Calculated properties

## K$_2$GaCoO$_4$ (Pm)
r²SCAN+rVV10 results
largest on-site spin moment: 1.708 Bohr magnetons

## BaGaN (P4/nmm)
GGA-PBEsol results
remark: without LO-TO splitting
top zone-centre optical mode: 650 cm^-1

## ZrNb2CN2 (Imm2)
GGA-PBEsol results
V/N: 11 Å³ per atom

## CuCdHgAs$_2$O$_8$ (P1)
HSE results
net spin moment: 0.1 μB/atom

## BaSrSn (P4/nmm)
r²SCAN results
V/N: 43 Å³ per atom

## MgAl2GeO6 (R3)
SevenNet-0+D3(BJ) (machine-learned potential) results
V/N: 9 Å³ per atom

## YZrF6 (Fm-3m), on the lattice of ScZrF6
MS0 results
density of states N(E) averaged over approximately E$_F$ ± 0.2 eV: 0.752 states/eV per atom

## LiRh2Ge (Fm-3m)
r²SCAN results
ρ(300 K): 4 micro-ohm cm

## Ba2PdPtH8 (C2/m)
vdW-DF-cx results
directional harmonic mean hole mass ⟨1/m$_h$*⟩⁻¹: 0.548 m0

## Ag$_3$InGa$_2$O$_6$ (C2/m)
r²SCAN+D4 results
remark: doubtful
one-third of the trace of the high-frequency dielectric tensor: 5.448
mean long-wavelength refractive index: 2.334

## ZnGaAlS$_2$O$_2$ (C2), ε$_{biax}$ = -2% in the (001) plane
B1WC results
V/N: 16 Å³ per atom

## Cs$_2$AsF$_5$ (I4mm)
GGA-PBEsol results
compression modulus: 17 GPa